Computed values

We ran MACE-MPA-0 (machine-learned potential) on a neutral Ag vacancy (V_Ag) (next to 9 Ag and 3 Cu) in Ag-Cu compound Ag4Cu3 in R-3m, no. 166 (Ag-rich limit, 28-atom supercell) and found that its defect formation energy is 0.68 eV.
When CaZnSO in Pmm2, no. 25 is calculated with WC (remark: doubtful), the hole mass (harmonic mean over directions) is 0.569 m_e.
Measurements on Ti3Pd5 (P4/mmm) find a = 3.263, c = 11.436 Å (tetragonal tP8). We ran r²SCAN on the Ti-Pd compound Ti3Pd5 in P4/mmm, no. 123 and found that its lattice constant a is 3.278 Å and its lattice constant c is 11.47 Å.
We ran HSE06 on a (0001) slab of Sr-Pt-In compound Sr2PtIn6 in P-3m1, no. 164 (12.6 Å thin film) (remark: doubtful: it includes the strain energy of another functional's geometry) and found that its surface energy is 0.75 J/m2.